{"compound": "C₁₆H₁₂N₆Pd", "space_group": "P2₁/c", "method": "r²SCAN+rVV10", "mean electron mass [m_e]": 2.20}
{"compound": "Ba₂IrAgZn₆", "space_group": "Fm-3m", "method": "r2SCAN meta-GGA", "colour CIELAB (L*)": 72, "colour CIELAB (a*)": 3, "colour CIELAB (b*)": -10, "colour CIELAB (C*)": 10}
{"compound": "BaAuAs₂", "space_group": "Cmcm", "method": "r²SCAN+rVV10", "states at the Fermi level [per eV per atom]": 0.37}
{"compound": "Y₃Ir₂In₃", "space_group": "P-62m", "method": "r2SCAN meta-GGA", "mean Bader charge (Y) [e]": 1.66, "mean Bader charge (Ir) [e]": -1.88, "mean Bader charge (In) [e]": -0.40}
{"compound": "ScPd9Ga2", "space_group": "P4/mmm", "method": "r2SCAN meta-GGA", "colour CIELAB (L*)": 82, "colour CIELAB (a*)": -2, "colour CIELAB (b*)": -5, "colour CIELAB (C*)": 5}
{"compound": "BaBe(PO₄)F", "space_group": "Cc", "method": "HSE06 hybrid DFT", "calculated band gap [eV]": 8.1}
{"compound": "C17H16HgO2S2", "space_group": "P21", "method": "r²SCAN+rVV10 shifted to the HSE06 gap", "onset of direct absorption at 1 per μm [eV]": 2.97, "calculated onset above band gap [eV]": 0.02, "onset of direct absorption at 10 per μm [eV]": 3.00, "direct absorption at 589 nm [per μm]": 0.00, "efficiency of an ideal solar cell 0.5 μm thick by direct absorption [%]": 4.9}
{"compound": "Ta2MnFeIr2Zn2", "space_group": "P-4m2", "method": "r2SCAN meta-GGA", "states at Fermi level with spin-orbit coupling [per eV per atom]": 0.55, "cohesive energy with spin-orbit coupling [eV/atom]": 5.17}
{"compound": "Y₂Au₄Al₃", "space_group": "Cmce", "method": "r2SCAN meta-GGA", "reflectance (450 nm) [%]": 49, "reflectance (550 nm) [%]": 60, "reflectance (633 nm) [%]": 66, "reflectance (650 nm) [%]": 66}
{"compound": "Y₄CoAg", "space_group": "F-43m", "method": "r2SCAN meta-GGA", "interband ε2 (3 eV)": 11, "interband ε2 (5 eV)": 4.5}
{"compound": "Ni8As", "space_group": "I4/mmm", "method": "r2SCAN meta-GGA", "remark": "metallic, and in good metals electrons carry most of the heat", "bulk over shear modulus": 2.45, "longitudinal sound speed [km/s]": 5.87, "transverse sound speed [km/s]": 3.02, "mean sound speed [km/s]": 3.38, "Debye temperature [K]": 455, "minimum lattice thermal conductivity [W/(m K)]": 1.4}
{"compound": "C36 HfZn2", "space_group": "P63/mmc", "method": "r2SCAN meta-GGA", "net moment [μB/atom]": 0.3}
{"compound": "Th(AsO₄)Cl", "space_group": "C2/m", "method": "HSE06 hybrid DFT", "calculated band gap [eV]": 5.7}
{"compound": "Sr₂PbZrO₆", "space_group": "P2₁/c", "method": "r2SCAN meta-GGA", "calculated band gap [eV]": 2.8}
{"compound": "CdI", "space_group": "P-3m1", "method": "r²SCAN+rVV10 shifted to the HSE06 gap", "refractive index at 589 nm (across c)": 2.44, "refractive index at 589 nm (along c)": 2.75}
{"compound": "KLaPuBr6", "space_group": "P-31c", "method": "r²SCAN+rVV10", "nearest neighbours (La–Br) [Å]": 2.96, "nearest neighbours (Pu–Br) [Å]": 2.98, "nearest neighbours (K–Br) [Å]": 3.24}